DFT results

When a (001) film of ZrWSi (about 8 Å thick (on the ordered crystal's own axes), with Ti for the outermost Zr) is calculated with MS1, the density of states within about 0.2 eV of the Fermi level is 0.642 states/eV per atom.

We ran HSE06 on ZnGaAlSe$_3$Te [P1] and found that its lattice constant a is 5.701 Å, its lattice constant b is 5.735 Å and its lattice constant c is 6.805 Å.

When a neutral Ti vacancy (site 4 of 5) in Ti12NiAl3 [P4/mmm] (32-atom cell) is calculated with BEEF-vdW, the density of states within about 0.4 eV of the Fermi level is 1.329 states/eV per atom.

When hexagonal CsVCl3 [P63/mmc] is calculated with r2SCAN (remark: not the ground state), the energy of formation is -2.00 eV per atom.

When TaCrGa [C2/m] is calculated with HSE06, the density of states within about 0.4 eV of the Fermi level is 0.387 states/eV per atom.

When $\mathrm{Ga_{Al}}^{×}$ (4-fold site) in ordered YZn$_2$Ga$_{0.5}$Al$_{1.5}$ [P-4m2] (30-atom simulation cell) is calculated with HSE06, the density of states within about 0.4 eV of the Fermi level is 0.233 states/eV per atom.

When $\mathrm{Te_{As}}$ (site 4 of 4) in ordered Ga$_{0.2}$Al$_{0.8}$P$_{0.2}$As$_{0.8}$ [Cm] (substituted fraction x = 1/16) is calculated with r2SCAN+D3(BJ), the calculated widest gap near the Fermi level is 1.666 eV and the calculated gap between filled and empty levels is 0.000 eV.

When $\mathrm{Hf_{Nb}}$ in KNbO$_3$ [P4mm] (substituted fraction x = 1/6) is calculated with vdW-DF (remark: doubtful: it includes the strain energy of another functional's geometry), the substitution energy is -0.29 eV.